Computed values

Compound & Symmetry & Method & Result \\
\hline
MnNi$_{4}$Sn & C2/m & DFT-r2SCAN & 44 component of the elastic stiffness tensor in Voigt notation 104 GPa; 55 component of the elastic stiffness tensor in Voigt notation 62.9 GPa; 66 component of the elastic stiffness tensor in Voigt notation 105 GPa; 15 component of the elastic stiffness tensor in Voigt notation 29.2 GPa; 25 component of the elastic stiffness tensor in Voigt notation -1.1 GPa; 35 component of the elastic stiffness tensor in Voigt notation -16.0 GPa \\
BaAu$_{2}$As$_{2}$ & P2$_{1}$/m & DFT-r2SCAN & imaginary part of the interband dielectric function at 0.5 eV 45; imaginary part of the interband dielectric function at 0.75 eV 37; imaginary part of the interband dielectric function at 1 eV 25; imaginary part of the interband dielectric function at 1.25 eV 15; imaginary part of the interband dielectric function at 1.5 eV 10; imaginary part of the interband dielectric function at 2 eV 13 \\
Rb$_{2}$AuCdO & P2$_{1}$/m & r2SCAN+rVV10 & 2p-projected electron count per O site in the occupied bands 5.3; centre of gravity of the occupied O 2p states with respect to the Fermi energy -2.13 eV \\
CaAg$_{2}$F$_{4}$ & Cmmm & DFT-r2SCAN & 11 component of the elastic stiffness tensor in Voigt notation 38.5 GPa; 12 component of the elastic stiffness tensor in Voigt notation 27.9 GPa; 13 component of the elastic stiffness tensor in Voigt notation 47.0 GPa; 22 component of the elastic stiffness tensor in Voigt notation 62.9 GPa; 23 component of the elastic stiffness tensor in Voigt notation 37.7 GPa; 33 component of the elastic stiffness tensor in Voigt notation 95.5 GPa \\